{"compound": "Fe3 P1 W2", "space_group": "P63/mmc", "method": "r2SCAN meta-GGA", "nearest neighbours (Fe–Fe) [Å]": 2.35, "nearest neighbours (Fe–P) [Å]": 2.36, "nearest neighbours (W–Fe) [Å]": 2.74}
{"compound": "AlNb2Te4", "space_group": "P21/c", "method": "r2SCAN+rVV10", "nearest neighbours (Al–Te) [Å]": 2.72, "nearest neighbours (Nb–Te) [Å]": 2.82}
{"compound": "half-Heusler NbCoSb", "method": "r2SCAN meta-GGA", "nearest neighbours (Co–Sb) [Å]": 2.58, "nearest neighbours (Nb–Co) [Å]": 2.58}
{"compound": "LaFeAs2", "space_group": "Pmma", "method": "r2SCAN meta-GGA", "nearest neighbours (Fe–As) [Å]": 2.51, "nearest neighbours (As–As) [Å]": 2.59, "nearest neighbours (La–As) [Å]": 3.08}
{"compound": "Nb6 Ta2 Zr1", "space_group": "C2/m", "method": "r2SCAN meta-GGA", "nearest neighbours (Nb–Nb) [Å]": 2.77, "nearest neighbours (Ta–Nb) [Å]": 2.84, "nearest neighbours (Zr–Nb) [Å]": 2.92}
{"compound": "Br8 In3 Mn1 Na3", "space_group": "R-3m", "method": "r2SCAN+U+rVV10", "nearest neighbours (Mn–Br) [Å]": 2.73, "nearest neighbours (Na–Br) [Å]": 2.93, "nearest neighbours (In–Br) [Å]": 3.27}
{"compound": "La3Rh7Pt2", "space_group": "R-3m", "method": "r2SCAN meta-GGA", "nearest neighbours (Rh–Pt) [Å]": 2.67, "nearest neighbours (Rh–Rh) [Å]": 2.67, "nearest neighbours (La–Rh) [Å]": 3.07, "nearest neighbours (La–Pt) [Å]": 3.09}
{"compound": "Al2 Cu3 La1", "space_group": "Cmcm", "method": "r2SCAN meta-GGA", "nearest neighbours (Cu–Al) [Å]": 2.46, "nearest neighbours (Cu–Cu) [Å]": 2.47, "nearest neighbours (La–Cu) [Å]": 3.10}
{"compound": "Pu2 Rb2 S6 U1", "space_group": "C2/m", "method": "r2SCAN+rVV10", "nearest neighbours (U–S) [Å]": 2.70, "nearest neighbours (Pu–S) [Å]": 2.79, "nearest neighbours (Rb–S) [Å]": 3.35}
{"compound": "Ge2 Pt1 Rb1", "space_group": "Cmcm", "method": "r2SCAN meta-GGA", "nearest neighbours (Pt–Ge) [Å]": 2.55, "nearest neighbours (Rb–Ge) [Å]": 3.53}
{"compound": "Co4 Ni1 Pt3", "space_group": "Immm", "method": "r2SCAN meta-GGA", "nearest neighbours (Co–Co) [Å]": 2.47, "nearest neighbours (Co–Pt) [Å]": 2.55, "nearest neighbours (Ni–Pt) [Å]": 2.63}
{"compound": "BaSrCa6", "space_group": "P-6m2", "method": "r2SCAN meta-GGA", "nearest neighbours (Ca–Ca) [Å]": 3.98, "nearest neighbours (Ba–Ca) [Å]": 4.06, "nearest neighbours (Sr–Ca) [Å]": 4.06}
{"compound": "Au1 Ba1 Bi1", "space_group": "P63/mmc", "method": "r2SCAN+rVV10", "nearest neighbours (Au–Bi) [Å]": 2.83, "nearest neighbours (Ba–Bi) [Å]": 3.66}
{"compound": "Bi1 Cs2 H1 Zn1", "space_group": "P21/m", "method": "r2SCAN+rVV10", "nearest neighbours (Zn–H) [Å]": 1.68, "nearest neighbours (Zn–Bi) [Å]": 2.69, "nearest neighbours (Cs–H) [Å]": 3.21}
{"compound": "Al1 Au3 In1", "space_group": "P21/m", "method": "r2SCAN meta-GGA", "nearest neighbours (Au–Al) [Å]": 2.62, "nearest neighbours (Au–In) [Å]": 2.77}
{"compound": "Br8 Mn2 Sr1 Tl1", "space_group": "P-3", "method": "r2SCAN+U+rVV10", "nearest neighbours (Mn–Br) [Å]": 2.44, "nearest neighbours (Sr–Br) [Å]": 3.01, "nearest neighbours (Tl–Br) [Å]": 3.86}
{"compound": "Ca1 Ir1 Sr1 Zn1", "space_group": "R3m", "method": "r2SCAN+rVV10", "nearest neighbours (Ir–Zn) [Å]": 2.48, "nearest neighbours (Ca–Zn) [Å]": 3.03, "nearest neighbours (Sr–Ir) [Å]": 3.19}
{"compound": "Ta1 Zr1", "space_group": "P4/nmm", "method": "r2SCAN meta-GGA", "nearest neighbours (Ta–Ta) [Å]": 2.79, "nearest neighbours (Zr–Ta) [Å]": 3.01}
{"compound": "Hf1 Mg1 Pd1 Zn1", "space_group": "F-43m", "method": "r2SCAN meta-GGA", "nearest neighbours (Hf–Pd) [Å]": 2.80, "nearest neighbours (Mg–Pd) [Å]": 2.80, "nearest neighbours (Mg–Zn) [Å]": 2.80}
{"compound": "Cu3 Nb1 O8 Ta1", "space_group": "P1", "method": "r2SCAN meta-GGA", "nearest neighbours (Nb–O) [Å]": 1.85, "nearest neighbours (Ta–O) [Å]": 1.86, "nearest neighbours (Cu–O) [Å]": 1.91}
{"compound": "Ca2 Cu3 Pd1 Sb4", "space_group": "P-4m2", "method": "r2SCAN meta-GGA", "nearest neighbours (Cu–Sb) [Å]": 2.51, "nearest neighbours (Pd–Sb) [Å]": 2.67, "nearest neighbours (Ca–Sb) [Å]": 3.34}
{"compound": "Ba5SrCa2", "space_group": "Cmcm", "method": "r2SCAN meta-GGA", "nearest neighbours (Ca–Ca) [Å]": 3.92, "nearest neighbours (Sr–Ca) [Å]": 3.93, "nearest neighbours (Ba–Sr) [Å]": 4.03, "nearest neighbours (Ba–Ca) [Å]": 4.14}
{"compound": "ScNbH4", "space_group": "P4/mmm", "method": "r2SCAN meta-GGA", "nearest neighbours (Nb–H) [Å]": 1.97, "nearest neighbours (Sc–H) [Å]": 2.05}
{"compound": "TlV3O8", "space_group": "P21/m", "method": "r2SCAN meta-GGA", "nearest neighbours (V–O) [Å]": 1.59, "nearest neighbours (Tl–O) [Å]": 2.79}
{"compound": "ordered Mg0.5Zn2.5Au", "space_group": "Immm", "method": "r2SCAN meta-GGA", "nearest neighbours (Au–Zn) [Å]": 2.53, "nearest neighbours (Mg–Au) [Å]": 2.67}
{"compound": "Cs3Y2I9", "space_group": "P63/mmc", "method": "r2SCAN+rVV10", "nearest neighbours (Y–I) [Å]": 2.91, "nearest neighbours (Cs–I) [Å]": 4.09}
{"compound": "Br6 Cu1 K2 Rh1", "space_group": "Fm-3m", "method": "r2SCAN+rVV10", "nearest neighbours (Rh–Br) [Å]": 2.51, "nearest neighbours (Cu–Br) [Å]": 2.58, "nearest neighbours (K–Br) [Å]": 3.60}
{"compound": "Fe9 Nb1 Sc2", "space_group": "R-3m", "method": "r2SCAN meta-GGA", "nearest neighbours (Fe–Fe) [Å]": 2.43, "nearest neighbours (Nb–Fe) [Å]": 2.83, "nearest neighbours (Sc–Fe) [Å]": 2.83}
{"compound": "Cm2ReO5", "space_group": "I4/m", "method": "r2SCAN meta-GGA", "nearest neighbours (Re–O) [Å]": 1.92, "nearest neighbours (Cm–O) [Å]": 2.35}
{"compound": "sodium strontium orthoborate", "space_group": "P21/c", "method": "r2SCAN meta-GGA", "nearest neighbours (B–O) [Å]": 1.38, "nearest neighbours (Na–O) [Å]": 2.28, "nearest neighbours (Sr–O) [Å]": 2.59}
{"compound": "Rh2InGe", "space_group": "Pmmn", "method": "r2SCAN meta-GGA", "nearest neighbours (Rh–Ge) [Å]": 2.41, "nearest neighbours (Rh–In) [Å]": 2.78}
{"compound": "Au3 Mg4 Pd2", "space_group": "C2/m", "method": "r2SCAN meta-GGA", "nearest neighbours (Mg–Au) [Å]": 2.72, "nearest neighbours (Mg–Pd) [Å]": 2.74}